| formula | space group | case | theory | result |
|---|---|---|---|---|
| κ-AlFe₃C | - | - | DFT (PBE) | net magnetic moment μ 0.62 μB per atom |
| MnCo | Pm-3m | +1.5% biaxial strain in the (111) plane | DFT (PBEsol) | volume per atom 11.3 A^3/atom |